Simulation summary

| compound | space group | method | shear modulus [GPa] | E-modulus [GPa] |
|---|---|---|---|---|
| Cu3Au-type InZr3 | - | r²SCAN | 55.3 | 140 |
| tetragonal ordered Mg0.5Cd0.5BeTe2 | I-42m | r²SCAN | 22 | 58 |